With GGA-PBE, we obtain for the (110) LiCuH₂ surface (#122) (thickness t = 9.0 Å) a CBM depth below vacuum of 2.6 eV.